Calculations on a Pd dopant on a Ti site (Pd_Ti) in antiferrodistortive strontium titanate (q = 0) with DFT (r2SCAN) (remark: such values missed their lab check, which had only other elements) yield an initial-state Sr 3d core-level binding-energy shift relative to the perfect crystal, averaged over 8 atoms 3.4 Å from the defect center of 0.04 eV and a ΔEB(Ti 2p) w.r.t. perfect bulk (initial-state approx., 1 atom, 3.9 Å from defect center) of 0.03 eV.